Computed values

We ran r2SCAN+rVV10 on Cd3O2Se (Pnma, orthorhombic) (no spin) and found that its density ρ is 6.16 g/cm^3 and its cohesive energy per atom is 3.08 eV per atom.
When TiV4C (I4/mmm, tetragonal) is calculated with DFT-PBEsol, the density ρ is 6.02 g/cm^3, the ΔE vs. competing phases is 28 meV/atom and the D(EF) is 1.11 per eV per atom.
When CsPt9CuSiAs2 (Amm2) is calculated with DFT-PBEsol, the phonon-limited resistivity along the most conductive direction at 300 K is 23.60 μΩ-cm, the maximum-to-minimum directional resistivity ratio is 22.44, the Ziman resistivity ρe-ph at T = 77 K is 7.10 μΩ-cm, the temperature coefficient of resistivity (TCR) due to electron-phonon scattering at 300 K is 0.348 % per K, the Drude scattering time τ at 300 K is 13.6 fs and the unscreened plasma energy ħω_p calculated with the PBEsol functional is 3.18 eV.
When Zr2CN (I41/amd) is calculated with DFT-r2SCAN, the heat of formation is -1.53 eV per atom.
We ran DFT-r2SCAN on Cs2KFeF6 double perovskite and found that its mean atomic volume is 18.5 Å^3/atom.
When AlCr2V3O12 (C2/m, monoclinic) is calculated with r2SCAN+U, the min. optical phonon freq. (Γ point) is 99 cm^-1.
We ran r2SCAN+U on Cu4ZnTa3O12 (R3, rhombohedral) and found that its elastic shear modulus is 84 GPa and its modulus of elasticity is 218 GPa.
When LaNiBi (F-43m, cubic) is calculated with DFT-HSE06, the calculated Eg^dir is 1.37 eV.
We ran r2SCAN+rVV10 with independent particles and HSE06's gap, at long wavelengths on MgTeBr (P2/m, monoclinic) and found that its static birefringence Δn (IPA) is 0.332 and its n(0) (IPA) is 2.31.
We ran r2SCAN+U on Ca4Cu5O10 (Cmme, orthorhombic) and found that its maximum local magnetic moment is 0.65 μB and its magnetization is 0.00 T.
When ZrTiNb3In (P4mm) is calculated with linear response in r2SCAN, the electron-phonon coupling constant λ is 1.09.
We ran r2SCAN+U on BaV2O6 (C2) and found that its net magnetization is 0.00 μ_B/atom.
When K7Pd6Se12I (R3m, rhombohedral) is calculated with DFT-r2SCAN, the bulk modulus B is 29 GPa.
When Mg2In4Se3S5 (P3m1, trigonal) is calculated with r2SCAN+rVV10, the elastic shear modulus is 17 GPa and the modulus of elasticity is 45 GPa.
We ran DFT-r2SCAN on YInO2F2 (P21, monoclinic) and found that its elastic shear modulus is 37 GPa and its modulus of elasticity is 92 GPa.
When AlAsO4 (Cmmm) (wavelength: 589) is calculated with HSE06 with independent particles, at long wavelengths, the long-wavelength refractive index (HSE06-IPA) is 1.85 and the static-limit birefringence Δn(0) at the HSE06 independent-particle level is 0.091. Experiment gives AlAsO4 (trigonal, P3121) a refractive index of 1.596 (at 589.6 nm).
We ran DFT-r2SCAN on Al2SnO5 (Cm, monoclinic) (temperature: 300, grain: 20) and found that its κL along c at 300 K (r2SCAN-BTE) is 18.57 W/m·K.
When CuAu-ordered InGaP2 (P-4m2) (temperature: 300) is calculated with DFT-r2SCAN, the κL along c at 300 K (r2SCAN-BTE) is 52.85 W/m·K.
We ran DFT-r2SCAN on YMn2Si2 (I4/mmm, tetragonal) and found that its mean atomic volume is 15.8 Å^3/atom.
When the Nb2CuZn3Ga2(131) surface (Fmmm, orthorhombic) is calculated with DFT-r2SCAN, the surface energy γ is 2.00 J/m^2.
When Co2AlRh3S8 (P4332, cubic) is calculated with r2SCAN+rVV10, the elastic shear modulus is 52 GPa and the modulus of elasticity is 134 GPa.
We ran DFT-r2SCAN on PbSn2O6 (P321) and found that its density ρ is 7.93 g/cm^3, its ΔE vs. competing phases is 35 meV/atom and its cohesive energy per atom is 4.46 eV per atom.
When Sc7B10S2 (P-6m2, hexagonal) (spin-orbit: if heavy) is calculated with phonons alone in r2SCAN, at 300 K, the electron-phonon resistivity ρe-ph at T = 300 K is 17.03 μΩ-cm and the r2SCAN electron mean free path at 300 K, including any spin-orbit correction is 9.7 nm.
When Ca4Nd2Pb2CO (P4/mmm, tetragonal) is calculated with revTPSS, the mean atomic volume is 24.5 Å^3/atom.